[DFT-PBEsol] Tc5Ge2As2 [C2/m]: formation energy from the elements = -0.19 eV/atom
[r2SCAN+rVV10] Ba3ScTe5 [P6_3/mcm]: formation energy from the elements = -1.82 eV/atom
[DFT-r2SCAN] AlSi4C4N [Pmc2_1]: formation energy from the elements = -0.55 eV/atom
[vdW-DF-cx] IrTe2 [C2/m]: formation energy from the elements = -0.25 eV/atom
[DFT-r2SCAN] ZrBe2 [P6_3/mmc]: formation energy from the elements = -0.19 eV/atom
[r2SCAN+rVV10] Tl2HgS4 [I-4]: formation energy from the elements = -0.19 eV/atom
[DFT-PBEsol] Ta4Ru3 [R-3m]: formation energy from the elements = -0.23 eV/atom
[DFT-r2SCAN] NaLa3In2Se8 [I-42d]: formation energy from the elements = -1.63 eV/atom
[DFT-r2SCAN] Rb10Ca2O7 [C2]: formation energy from the elements = -1.42 eV/atom
[r2SCAN+U] Bi2MnTiO6 [P2_1]: formation energy from the elements = -2.08 eV/atom
[DFT-r2SCAN] Na2TiMoO6 [R3]: formation energy from the elements = -2.51 eV/atom
[DFT-r2SCAN] V9CN8 [P-6m2]: formation energy from the elements = -1.22 eV/atom
[r2SCAN+rVV10] Sc2ZrN3 [Immm]: formation energy from the elements = -2.22 eV/atom
[r2SCAN+rVV10] Rb4Ag3O2 [P321]: formation energy from the elements = -0.54 eV/atom
[r2SCANh] In2Si2O7 [Pnma]: formation energy from the elements = -2.45 eV/atom
[DFT-r2SCAN] Be2CrTe3 [P4_2/mmc]: formation energy from the elements = -0.37 eV/atom
[r2SCAN+rVV10] CaNiCo2O6 [R-3]: formation energy from the elements = -1.73 eV/atom
[optB86b-vdW] Ba15O14 [Fmmm]: formation energy from the elements = -2.64 eV/atom
[DFT-PBEsol] Sr4Ga10Sn13 [I-43m]: formation energy from the elements = -0.22 eV/atom
[r2SCAN+rVV10] Sr2SbI [R-3m]: formation energy from the elements = -1.58 eV/atom
[r2SCAN+rVV10] LiCu2Bi9 [P3m1]: formation energy from the elements = 0.03 eV/atom
[rev-vdW-DF2] LiMoOCl2F3 [C2/m]: formation energy from the elements = -2.14 eV/atom
[r2SCAN+rVV10] Te3Se [P3m1]: formation energy from the elements = 0.05 eV/atom
[DFT-r2SCAN] Al2O(TeO3)2 [P-3m1]: formation energy from the elements = -1.96 eV/atom
[HSEsol] SnGe2Te3 [P3m1]: formation energy from the elements = -0.12 eV/atom
[DFT-r2SCAN] Ra3AlN3 [P6_3/m]: formation energy from the elements = -0.70 eV/atom
[DFT-r2SCAN] KCoAs [P4/nmm]: formation energy from the elements = -0.33 eV/atom
[DFT-r2SCAN] Ca2Pb3Si3O11 [P-6]: formation energy from the elements = -2.64 eV/atom
[DFT-HSE06] Mg30CdZnO32 [P4/mmm]: formation energy from the elements = -2.69 eV/atom
[vdW-DF-cx] In2Sn2Te3 [R-3m]: formation energy from the elements = -0.20 eV/atom
[DFT-r2SCAN] ZrNH [F-43m]: formation energy from the elements = -1.30 eV/atom
[rev-vdW-DF2] Ti3Nb3W2O16 [P-1]: formation energy from the elements = -2.69 eV/atom